DFT results

We ran GGA-PBEsol on AgSnBi (R-3m) and found that its density of states within about 0.2 eV of the Fermi level is 0.308 states/eV per atom, its shear modulus (Hill average) is 14.73 GPa, its Young's modulus (Hill average) is 39.74 GPa, its elastic constant C11 is 58.55 GPa, its elastic constant C12 is 35.79 GPa and its elastic constant C13 is 35.33 GPa.
We ran N12 on a TaCrAlC(11-20) slab (P-6m2) (7.4 Å thick layer) and found that its density of states within about 0.2 eV of the Fermi level is 0.756 states/eV per atom, its spin polarisation near the Fermi level is 10.94 % and its largest spin moment on one atom is 2.296 μB.
When Mg2PdO4 (Cmmm) is calculated with GGA-PBEsol, the shear modulus (Hill average) is 73.18 GPa, the Young's modulus (Hill average) is 181.6 GPa and the Poisson's ratio (Hill average) is 0.241.
We ran r2SCAN+rVV10 on the (110) surface of Ni3Cu (P4/mmm) (7.0 Å film) and found that its surface energy is 2.71 J/m2.
When a Pb substitutional on Cu (PbCu) (site 2 of 2) in wurtz-kesterite Cu2ZnSiS4 (substitution level 1/8) is calculated with N12, the calculated widest gap near the Fermi level is 1.360 eV and the calculated gap between filled and empty levels is 0.000 eV. Experimentally, undoped Cu2ZnSiS4 (orthorhombic, wurtzite-derived, Pmn21) has a band gap of 2.94 eV.
When a neutral As-on-Sb antisite (site 2 of 5) in Ga5Al2As2Sb5 (P1) (28-atom cell, from the pure elements) is calculated with PET-OMAD-S+D3(BJ) (machine-learned potential), the formation energy is -0.40 eV.
We ran N12 on a S substitutional on N (SN) (site 1 of 2) in Ga5AlN2As4 (Cm) (substitution level 1/6) and found that its density of states within about 0.4 eV of the Fermi level is 0.114 states/eV per atom.
When HgIn4P4S (R3m) is calculated with PET-MAD-S 1.6 (machine-learned potential), the elastic constant C44 is 23.60 GPa, the Poisson's ratio (Hill average) is 0.312, the longitudinal speed of sound in a polycrystal is 4.330 km/s, the transverse speed of sound in a polycrystal is 2.265 km/s and the elastic Debye temperature is 255.4 K.
We ran MACE-MPA-0 (machine-learned potential) on an orthorhombic BiVO4(0 1 0) slab (11.9 Å thick layer) and found that its surface energy is 0.24 J/m2.
We ran MACE-MPA-0 (machine-learned potential) on a neutral As vacancy (site 3 of 5) in Ga8P3As5 (R3m) (48-atom cell, from the pure elements) and found that its formation energy is 2.58 eV.
When Sc2Mo2BC2 (P1) is calculated with r2SCAN meta-GGA, the density of states within about 0.4 eV of the Fermi level is 0.450 states/eV per atom and the energy of mixing from Sc2Mo2C3 and Sc2Mo2B3 in the C2/m structure is 21.04 meV/atom.
We ran r2SCAN+D3(BJ)-ATM on the (100) surface of K3OBr (P4/mbm) (10.9 Å film) and found that its surface energy is 0.37 J/m2.
When a 2D slab of TeS2 (C2) (4L) is calculated with DFT-LDA, the hole mass (harmonic mean over directions) is 0.866 m_e.
When neutral antisite Y on the K sublattice (YK) (site 1 of 2) in K2YSbS4 (P2/m) (32-site supercell) is calculated with r2SCAN+D3(BJ) (remark: doubtful: the moment doesn't fit the electron count, so bands are partly filled on this k-mesh), the calculated widest gap near the Fermi level is 1.293 eV and the calculated gap between filled and empty levels is 0.000 eV.
When SiO2 (P1) is calculated with r2SCAN meta-GGA (remark: doubtful), the hole mass (harmonic mean over directions) is 4.684 m_e.
We ran r2SCAN meta-GGA on Pb substituting for B in BN (F-43m) (1 in 27) and found that its calculated widest gap near the Fermi level is 3.604 eV and its calculated gap between filled and empty levels is 0.130 eV. Experimentally, undoped BN (cubic, F-43m) has a band gap of 6.5 eV.